compound & system & theory & remark & ε(+1/-1) − E_VBM, Si [eV] \\
\hline
O dangling bond (backed by one Si) near the interface of SiO2 on Si(111) & at a depth of 4.2 Å in amorphous SiO2 from interface 1 & HSE & one site in one model; one charge is only metastable; the defect moves or rebonds away from this site; this method missed its lab check & 1.29 \\